Task: estimate the PBEsol result for a vanadium atom occupying a Ti lattice site in Hf₃ZrTi₂N₆ (P1̄, triclinic) (site fraction 1/4) (remark: doubtful).
Answer: total spin moment ms of the cell 0.725 μ_B